DFT results

F at an interstitial site in amorphous In-Ga-Zn oxide (In:Ga:Zn = 2:2:1 at. ratio), at a site where it rests at charge -1 as a fluoride ion, with F bonded to Ga at 1.96 Å, Ga at 2.15 Å, Fermi level at the conduction band minimum, against ½F2 by HSE06 hybrid DFT (remark: a learned potential made the glass; not checked against measurements; one site in one model) => defect formation energy, q = -1 -2.76 eV
bis(hexafluoroacetylacetonato)copper adsorbed on bare Cu(111), coverage 0.67 per nm², intact by r²SCAN+rVV10 (remark: partly dissociated, with a bond stretched by over 18%) => q_ads (Bader, net) -1.02 e, ΔWF on adsorption 0.09 eV, absolute net spin population of the adsorbate from Hirshfeld analysis 0.00 μB
a-SiO2 functionalized with OH at 4.1 groups/nm², N atom (in C12H34N4Zr; bonded to H, 2 C and Zr; donating an H bond to O) of reacted Zr(NEtMe)4 (turned into C12H34N4Zr (with H2 from the slab, on O)), coverage 0.69 per nm² by PBEsol ΔSCF on r²SCAN+rVV10 geometries (remark: its lab check passed, but had no case like this; one small patch, and a learned potential made the glass; the surface is metastable, as it has a lower form; other products may be lower) => N 1s binding energy (referenced to the vacuum level of the adsorbate-free surface, calibrated to one measured line) 405.15 eV
bare anatase TiO2 (001) slab, etch step *TiF + HF(g) → *TiF-F + H (on 1 OH) (HF splitting its H-F bond; once the site has reacted with 1 HF), 1.28 nm² cell by r²SCAN+rVV10 (remark: not checked against measurements) => E_ads before reaction (negative = bound) -0.76 eV, reaction energy from the separated reactants to the product -1.02 eV
TiO2 (anatase, 8 f.u. cell, 3 Zr in place of Ti), one quasi-random cell, stress-free by DFT (PBEsol) (remark: the same calculation in r2SCAN+rVV10 missed its lab check; these methods wrongly put other TiO2 phases below rutile) => total energy with respect to the rutile phase -72.8 meV per formula unit
Ru (0001), bare, reaction Ti(NMe2)4 → Ti(NMe2)3* + NMe2* (Ti(NMe2)4 = tetrakis(dimethylamido)titanium) at a full inhibitor layer of acetic acid (bound by AcOH → C2H3O2* + ½ H2; 7.6 per nm²), 1.57 nm² cell by r²SCAN+rVV10 (remark: not checked against measurements; from a constrained structure, not a true saddle; the inhibitors move aside, over an unknown barrier) => apparent activation energy relative to the separated reactants 5.84 eV, activation barrier from the adsorbed state 6.40 eV, ETS(inhibited) − ETS(uninhibited), each at its best site 8.83 eV
tetragonal TaAs in I41md, unsupported (112) film with a thickness of 1.8 nm, made, 16 atomic layers, unlike faces with the top one Ta-terminated, 300 K, current along [1-10], by projection on atomic spheres by r2SCAN meta-GGA (remark: magnetic here, unlike the bulk, perhaps spuriously; functionals differ widely on its moments; very sensitive to the Fermi level) => relative contribution of atomic layer 7 from the top (tantalum) to the ballistic conductance 5.4 %, relative contribution of atomic layer 8 from the top (arsenic) to the ballistic conductance 0.8 %, relative contribution of atomic layer 9 from the top (tantalum) to the ballistic conductance 4.7 %, relative contribution of atomic layer 10 from the top (arsenic) to the ballistic conductance 0.6 %, relative contribution of atomic layer 11 from the top (tantalum) to the ballistic conductance 4.5 %, relative contribution of atomic layer 12 from the top (arsenic) to the ballistic conductance 0.8 %
a-InGaZnO4 functionalized with OH at 6.9 groups/nm², surface Ga atom (bonded to 5 O; 4.4 Å below the adsorbate-free surface's top heavy atom) beside intact adsorbed SiHCl3, coverage 0.86 per nm² by r²SCAN+rVV10 (remark: one small patch, and a learned potential made the glass; the surface is metastable, as it has a lower form; at best metastable, as a reacted form is lower; a bond of the surface opens) => d_min(Ga–O) 1.85 Å, largest bond length d(Ga–O) 1.99 Å
aqueous cleavage of the Si-O bond of SiF3-OAs(OH)2 (a cluster model of arsenic-doped oxide) by HF with H3O⁺, 3 further explicit waters, etchant at 1 mol/L, its parts already together, associative path by PBE0-D3(BJ)/SMD//B3LYP-D4 (remark: this method missed its lab check) => free energy of adduct intermediate IM3 with respect to the isolated reactants at 25 °C 13.8 kJ mol⁻¹, G_rel of the 4th TS (Si–O bond-breaking step, 25 °C, separated reactants as reference) 25.1 kJ mol⁻¹, Gibbs free energy of the product complex relative to the separated reactants at 25 °C 8.1 kJ mol⁻¹
the reactant complex of the gas-phase ligand exchange Ni(tmeda)Cl2 + AlH(CH3)2 → NiH(tmeda)Cl + Al(CH3)2Cl, triplet; tmeda: tetramethylethylenediamine by r²SCAN-D4//ωB97X-D3(BJ) (remark: not checked against measurements) => enthalpy relative to the separated reactants at 298 K -91.9 kJ mol⁻¹
gas-phase dissociation ScH(vinyl)2⁻ (rearranged) → Sc(vinyl)2 + H⁻ by ωB97M-V//ωB97X-D3(BJ) (remark: not checked against measurements) => dissociation energy D_0 2.88 eV
Si, Pd_Si, net spin 0 μB at charge 0 and 1 μB at charge -1 by DD-r²SCAN (remark: the spin is unsure; such values missed their lab check) => reorganization energy in charge state 0, from the optimized geometry of charge state -1 0.14 eV, Huang–Rhys S of the final charge state 0 after a vertical transition at the geometry of charge state -1 8.3, effective phonon energy ħΩ in charge state 0, along the 0/-1 configuration coordinate 17 meV, reorganization energy in charge state -1, from the optimized geometry of charge state 0 0.14 eV, Huang–Rhys S of the final charge state -1 after a vertical transition at the geometry of charge state 0 11, effective phonon energy ħΩ in charge state -1, along the 0/-1 configuration coordinate 13 meV
interstitial H in amorphous In-Ga-Zn oxide (In:Ga:Zn = 2:1:3), mean over sites by r²SCAN + transition-state theory (remark: a learned potential made the glass; not checked against measurements) => log10 proton-transfer rate constant (s⁻¹) at 100 °C, O–H···O → O···H–O, lowest-barrier hop, q = +1 6.8, log10 proton-transfer rate constant (s⁻¹) at 250 °C, O–H···O → O···H–O, lowest-barrier hop, q = +1 8.4, log10 proton-transfer rate constant (s⁻¹) at 400 °C, O–H···O → O···H–O, lowest-barrier hop, q = +1 9.5
electron-attachment-induced fragmentation of vapor-phase RuO2I2 into RuOI2⁻ and neutral O by CCSD(T)//ωB97X-D3(BJ) (remark: not checked against measurements; a large triples correction) => thermochemical onset at 0 K 1.23 eV
Y3Al5O12 garnet, Ga_Y by HSE06 hybrid DFT (remark: the host's gap may be too narrow) => donor level (+/0) above Ev 0.81 eV, donor level (+/0) below Ec 5.48 eV, transition level (0/2−) above Ev 4.99 eV, transition level (0/2−) below Ec 1.30 eV
the reaction HI* + O* → OH* + I* on Ni-terminated δ-Ni2Si(100) (axes b < a < c) by RPBE//rev-vdW-DF2 (remark: not checked against measurements) => ΔE_rxn (species adsorbed separately) -1.49 eV
L12 TiIr3, r2SCAN structure by r²SCAN+SOC + Boltzmann transport with a constant relaxation time (remark: the same calculation in r2SCAN missed its lab check on Hall coefficients for a constant mean free path) => ordinary Hall coefficient for ωcτ ≪ 1 at 295 K (RH < 0 for electrons) 1.62 ×10⁻¹⁰ m³/C
hydroxylated m-ZrO2(-111) at a bridging OH coverage of 4.5 nm⁻², surface Zr atom (bonded to 7 O, and to N of the adsorbate; 1.1 Å below the adsorbate-free surface's top heavy atom) beside the adsorbed product of the step O-H* + O-Hf(C5H5)(NMe2)2* → (O)2Hf(C5H5)(NMe2)* + HNMe2 (earlier: HfCp(NMe2)3 binds at O-H and loses NMe2 as HNMe2), coverage 0.75 per nm² by HSE06 ΔSCF on r²SCAN+rVV10 geometries (remark: its lab check passed, but had no case like this; its calibration, in a metal, may not carry over; the product may have lower forms; less sure for a transition metal in a compound) => Zr 3d5/2 binding energy (referenced to the vacuum level of the adsorbate-free surface, calibrated to one measured line) 186.39 eV
hcp Co in P63/mmc, C_i diffusion, path: the lowest for long-range travel within one plane by RPBE (remark: this method missed its lab check) => migration volume ΔVm = ∂Em/∂P 1.8 Å3, slope of migration energy vs. tensile biaxial strain in the (001) plane 40 meV/%, (∂Em/∂ε)_min over orientations, uniaxial stress along [100], tension positive -25 meV/%, highest change in migration barrier per unit tensile strain over all orientations, uniaxial stress along [100] 30 meV/%
Si–F bond-breaking reaction in the aqueous acid hydrolysis of Si(OH)F2-F by H3O⁺, 3 further explicit waters, etchant at 1 mol/L, associative path by ωB97M-V/C-PCM//B3LYP-D4 (remark: this method missed its lab check; the change with temperature is unreliable; probably too high, as the hydronium must stay beside the bond) => log10 of the pseudo-first-order Eyring rate constant per bond in s⁻¹ at 80 °C and 1 mol/L etchant -2.9, log10 of the pseudo-first-order Eyring rate constant per bond in s⁻¹ at 160 °C and 1 mol/L etchant -2.0
aqueous reaction of OH⁻ and N(CH3)4⁺ with Si(NHSiH3)2(OH)-NHSiH3 (a model cluster for Si3N4) that breaks the Si–N bond, 3 further explicit waters, etchant at 1 mol/L, its parts already together, associative path by ωB97M-V/SMD//B3LYP-D4 (remark: this method missed its lab check) => free energy of the pre-reaction complex with respect to the isolated reactants at 25 °C -16.4 kJ mol⁻¹, G(TS1) − G(separated reactants) for Si–O formation at 25 °C 39.8 kJ mol⁻¹, Gibbs free energy at 25 °C of adduct intermediate Int1 referenced to the infinitely separated reactants 12.4 kJ mol⁻¹, TS2 free energy referenced to the free reactants (H-transfer step, T = 25 °C) 44.3 kJ mol⁻¹, G_rel of intermediate 2 (adduct, 25 °C, reference: reactants at infinite separation) 38.8 kJ mol⁻¹, Gibbs free energy of the product complex relative to the separated reactants at 25 °C -40.9 kJ mol⁻¹
bare TiN(100), benzenethiol adsorbed, 1.16 nm² cell by r²SCAN+rVV10 => nearest-neighbour distance from the molecule's S to surface Ti 2.71 Å, q_Bader of the adsorbed molecule -0.10 e
CH3 adsorbed on Si-terminated IrSi(011) (axes b < a < c) by r²SCAN+rVV10//rev-vdW-DF2 (remark: the same calculation in rev-vdW-DF2 missed its lab check on binding energies) => ΔG of adsorption at 200 °C and a pressure of 10 Pa, harmonic adsorbate model -1.48 eV, ΔG of adsorption at 300 °C and a pressure of 10 Pa, harmonic adsorbate model -1.24 eV, ΔG of adsorption at 400 °C and a pressure of 10 Pa, harmonic adsorbate model -1.01 eV
gaseous CHFI, name: fluoroiodomethyl radical by ωB97M-V//ωB97X-D3(BJ) => C 2p character of the excess-electron orbital in the relaxed anion 47 %, I 5p character of the excess-electron orbital in the relaxed anion 22 %, C 2s character of the excess-electron orbital in the relaxed anion 18 %, F 2p character of the excess-electron orbital in the relaxed anion 9 %, √⟨r²⟩ of the excess-electron orbital at the anion's equilibrium structure 1.8 Å